Calculated properties

SbBO3 (P21/c) | r²SCAN+rVV10 | elastic stiffness C46 -19.7 GPa